Calculated properties

Crystal & System & Method & Remark & Result \\
\hline
α-cristobalite SiO2(101) with 4.9 single silanols per nm² & etch step (*O)3Si(CH3) + HCl(g) → (*O)3SiCl + CH4(g) (HCl replacing CH3), 1.63 nm² cell & transition-state theory on r²SCAN+rVV10 & this method missed its lab check on barriers & log10 of the reaction rate per free site in s⁻¹ from the gas phase at 1 Torr and 25 °C -24.6; log10 of the reaction rate per free site in s⁻¹ from the gas phase at 1 Torr and 250 °C -12.8; log10 of the reaction rate per free site in s⁻¹ from the gas phase at 1 Torr and 600 °C -6.5; log base 10 of the per-second reaction rate constant of the adsorbed species at 25 °C -20.8; log base 10 of the per-second reaction rate constant of the adsorbed species at 250 °C -6.5; log base 10 of the per-second reaction rate constant of the adsorbed species at 600 °C 1.1 \\
α-AlF$_{3}$(01$\bar{1}$2) with a single AlF$_{3}$ ad-unit & ligand transfer F* + SiHCl(CH3)2 → H* + SiFCl(CH3)2, which hands H to the added Al atom (originally bonded to 5 F), 1.92 nm² supercell & transition-state theory on RPBE//r²SCAN+rVV10 & r2SCAN+rVV10 missed its lab check on barriers; a lower path may exist; the barrier may be largely the molecule's release from another site & log10 of the reaction rate per free site (s⁻¹) from the gas at 1 Torr and 150 °C -17.2; log10 of the reaction rate per free site (s⁻¹) from the gas at 1 Torr and 250 °C -13.9; log10 of the reaction rate per free site (s⁻¹) from the gas at 1 Torr and 350 °C -11.6 \\
F-terminated Si(100)-(2×1) (one F per dimer atom) & etch step (*Si)2(*SiF)SnF + HF(g) → (*Si)2SnF2 + *SiHF (HF breaking the Sn-Si dimer bond; Sn in place of the reacting Si atom), cell area 1.18 nm² & transition-state theory on r²SCAN+rVV10 & this method missed its lab check on barriers & log10 of the reaction rate per free site in s⁻¹ from the gas phase at 1 Torr and 25 °C -9.4; log10 of the reaction rate per free site in s⁻¹ from the gas phase at 1 Torr and 250 °C -4.2; log10 of the reaction rate per free site in s⁻¹ from the gas phase at 1 Torr and 600 °C -1.3; log base 10 of the per-second reaction rate constant of the adsorbed species at 25 °C -5.3; log base 10 of the per-second reaction rate constant of the adsorbed species at 250 °C 2.3; log base 10 of the per-second reaction rate constant of the adsorbed species at 600 °C 6.3 \\
adsorbate-free c(4×4)β GaAs(001) & reaction SiH4(g) → SiH3* + H* (dissociative adsorption) at the two atoms of one dimer (bare As and bare As), for the centre dimer of a block in a cell of 1.28 nm² & transition-state theory on RPBE//r²SCAN+rVV10 & r2SCAN+rVV10 missed its lab check on barriers & log10 of the reaction rate per free site in s⁻¹ from the gas at 1 Torr and 400 °C -10.4; log10 of the reaction rate per free site in s⁻¹ from the gas at 1 Torr and 550 °C -7.8; log10 of the reaction rate per free site in s⁻¹ from the gas at 1 Torr and 700 °C -6.1 \\
otherwise hydrogen-covered 4H-SiC(0001) & reaction SiCl2(g) + CH3* → CH2(SiHCl2)* (insertion in a surface bond) at a surface Si atom, H* on an Si next to the site, 0.98 nm² cell & transition-state theory on rev-vdW-DF2//r²SCAN+rVV10 & not checked against measurements & log10 of the reaction rate per free site in s⁻¹ from the gas at 1 Torr and 1100 °C -4.2; log10 of the reaction rate per free site in s⁻¹ from the gas at 1 Torr and 1350 °C -3.2; log10 of the reaction rate per free site in s⁻¹ from the gas at 1 Torr and 1600 °C -2.4 \\
(111) face of germanium capped with hydrogen atoms & reaction Si3H8(g) + H* → Si2H5* + SiH4(g) (exchange with a surface group; the molecule's Si atom gives one of its own H atoms to the leaving group, and takes the surface's) at a surface Ge atom, 1.25 nm² supercell & transition-state theory on RPBE//r²SCAN+rVV10 & not checked against measurements & log10 of the reaction rate per free site in s⁻¹ from the gas at 1 Torr and 300 °C -17.0; log10 of the reaction rate per free site in s⁻¹ from the gas at 1 Torr and 400 °C -14.2; log10 of the reaction rate per free site in s⁻¹ from the gas at 1 Torr and 500 °C -12.2 \\
clean SrO-terminated (001) surface of tetragonal SrTiO$_{3}$ & etch step CF4(g) → CF3 (on 1 O and 1 Sr) + F (on 4 Sr and 1 Ti) (CF4 breaking its C-F bond), 1.21 nm² supercell & transition-state theory on rev-vdW-DF2//r²SCAN+rVV10 & not checked against measurements & log10 of the reaction rate per free site (s⁻¹) from the gas at 1 Torr and 25 °C -18.5; log10 of the reaction rate per free site (s⁻¹) from the gas at 1 Torr and 250 °C -9.5; log10 of the reaction rate per free site (s⁻¹) from the gas at 1 Torr and 600 °C -4.5; log10 of the kinetic constant in s⁻¹ for the adsorbed molecule passing over the barrier at 25 °C -11.2; log10 of the kinetic constant in s⁻¹ for the adsorbed molecule passing over the barrier at 250 °C -1.2 \\
YF$_{3}$(010) facet & ligand transfer F* + SiCl4 → Cl* + SiFCl3, which hands Cl to a top Y atom (originally bonded to 8 F), 1.66 nm² supercell & transition-state theory on HSE06-D3(BJ)//r²SCAN+rVV10 & r2SCAN+rVV10 missed its lab check on barriers & log10 of the reaction rate per free site (s⁻¹) from the gas at 1 Torr and 150 °C -1.4; log10 of the reaction rate per free site (s⁻¹) from the gas at 1 Torr and 250 °C -0.9; log10 of the reaction rate per free site (s⁻¹) from the gas at 1 Torr and 350 °C -0.6; log10 of the kinetic constant in s⁻¹ for the adsorbed molecule passing over the barrier at 150 °C 3.3; log10 of the kinetic constant in s⁻¹ for the adsorbed molecule passing over the barrier at 250 °C 5.0; log10 of the kinetic constant in s⁻¹ for the adsorbed molecule passing over the barrier at 350 °C 6.1 \\
clean Si(001)-2×1, with its top layer of Ge & reaction SiH3CH3(g) → SiH2CH3* + H* (dissociative adsorption) at the two atoms of one dimer (bare Ge and bare Ge), 2.36 nm² cell & transition-state theory on rev-vdW-DF2//r²SCAN+rVV10 & r2SCAN+rVV10 missed its lab check on barriers & log10 of the reaction rate per free site in s⁻¹ from the gas at 1 Torr and 400 °C -0.3; log10 of the reaction rate per free site in s⁻¹ from the gas at 1 Torr and 600 °C 0.3; log10 of the reaction rate per free site in s⁻¹ from the gas at 1 Torr and 800 °C 0.7; log10 of the reaction rate per free site in s⁻¹ from the gas at 1 Torr and 1000 °C 1.1; log10[k(400 °C)/s⁻¹], starting from the adsorbed state 7.2; log10[k(600 °C)/s⁻¹], starting from the adsorbed state 8.3 \\
Ag(111) clean surface & reaction MoO2Cl2 → MoO2Cl* + Cl* (dissociative adsorption), 1.15 nm² supercell & transition-state theory on RPBE//r²SCAN+rVV10 & r2SCAN+rVV10 missed its lab check on barriers; the saddle may be that of another motion & log10 of the reaction rate per free site in s⁻¹ from the gas at 1 Torr and 300 °C -6.0; log10 of the reaction rate per free site in s⁻¹ from the gas at 1 Torr and 400 °C -4.9 \\
bare a-InGaZnO$_{4}$ slab & etch step CH3Cl(g) → CH3 (on 1 O) + Cl (on 2 Zn) (CH3Cl breaking its C-Cl bond), 1.16 nm² supercell & transition-state theory on ωB97M-V//r²SCAN+rVV10 & not checked against measurements; one patch of a glass that a learned potential made & log10 of the reaction rate per free site (s⁻¹) from the gas at 1 Torr and 250 °C 4.0; log10 of the reaction rate per free site (s⁻¹) from the gas at 1 Torr and 600 °C 3.4; log10 of the kinetic constant in s⁻¹ for the adsorbed molecule passing over the barrier at 25 °C 0.3; log10 of the kinetic constant in s⁻¹ for the adsorbed molecule passing over the barrier at 250 °C 5.4; log10 of the kinetic constant in s⁻¹ for the adsorbed molecule passing over the barrier at 600 °C 8.1 \\
(0001)-oriented β-Si$_{3}$N$_{4}$ capped with F and NH at respective areal densities of 6.0 and 6.0 per nm² & etch step (*N)2(*NH)SiF + CHF3(g) → (*N)2SiF2···*NH(CHF2) (CHF3 adding across the Si-N back bond (to *NH)), cell area 1.50 nm² & transition-state theory on r²SCAN+rVV10 & this method missed its lab check on barriers & log10 of the reaction rate per free site in s⁻¹ from the gas phase at 1 Torr and 25 °C -56.4; log10 of the reaction rate per free site in s⁻¹ from the gas phase at 1 Torr and 250 °C -32.1; log10 of the reaction rate per free site in s⁻¹ from the gas phase at 1 Torr and 600 °C -19.1; log base 10 of the per-second reaction rate constant of the adsorbed species at 25 °C -50.7; log base 10 of the per-second reaction rate constant of the adsorbed species at 250 °C -24.4; log base 10 of the per-second reaction rate constant of the adsorbed species at 600 °C -10.4 \\